a-InGaZnO4 (cooling rate 270 K/ps), O atom (bonded to 1 Ga and 2 Zn; 3.07 Å from the defect) at an O vacancy holding two H (charge +2; as one H on metal and a hydroxyl; the missing O was bonded to 2 In, 1 Ga and 1 Zn; nearest metals Ga at 1.7 Å, Zn at 2.2 Å, In at 2.3 Å, In at 2.3 Å and In at 3.7 Å) / r²SCAN (remark: not checked against measurements; a learned potential made the glass; without the cell's charged background, about 0.2 eV higher per unit of positive charge; with the core hole its sign may differ) / initial-state O 1s binding-energy shift (relative to its element's mean in the defect-free film): -0.49 eV / initial-state O 1s binding-energy shift (relative to the same atom without the defect): -0.08 eV
HfZrO4 (HZO) in #7, Cu replacing Hf (CuHf), total spin moment of 1 μB in the -2 charge state and 0 μB in the -3 charge state / HSE (remark: the host also self-traps holes; such values missed their lab check) / emission width at 0 K (hole capture at charge -3): 0.49 eV